Simulation summary

| compound | system | method | remark | Hf Bader charge (ground state) [e] | QTAIM charge of Hf in the presence of the core hole, including the hole's charge [e] |
|---|---|---|---|---|---|
| pristine (001) facet of m-HfO2 | surface Hf atom (bonded to 5 O, and to O of the adsorbate; 0.8 Å below the adsorbate-free surface's top heavy atom) beside intact adsorbed MeOH, adsorption density 0.95 nm⁻² | r²SCAN on r²SCAN+rVV10 geometries | the surface is metastable, as it has a lower form; at best metastable, as a reacted form is lower | 2.62 | 2.75 |